Calculated properties

| crystal | space group | case | theory | result |
|---|---|---|---|---|
| molybdenum iron cobalt boride (Mo$_{4}$FeCoB$_{4}$) | P4/m, no. 83 | - | PBE+D2 | density of states within about 0.4 eV of the Fermi level 0.630 states/eV per atom; spin polarisation near the Fermi level -8.29 %; largest spin moment on one atom 1.889 μB |
| rhombohedral Al$_{4}$C$_{3}$ | - | (11$\bar{2}$0) surface plane, thickness t = 8.4 Å | r²SCAN | ionization potential 4.89 eV |